DFT results

[PBE] Pb2SnSSe2 (#156), (11-20) surface, 4.3 Å slab: γ_surf = 0.15 J/m²